Formula  Symmetry  Case  Functional  Result
TiTa2NbC4  P4mm  (110) surface, 8.8 Å film  r²SCAN  mean nearest-neighbour distance 2.116 Å; slab thickness d between the centres of the outermost atoms 6.760 Å; shortest nearest-neighbor distance 2.036 Å
monoclinic PtSe4Sn  C2/m, no. 12  free-standing 2D crystal, 2 ML  r²SCAN+rVV10  mean nearest-neighbour distance 2.552 Å; geometric thickness (center to center of the outermost atoms) 8.970 Å; average layer spacing d_avg 5.958 Å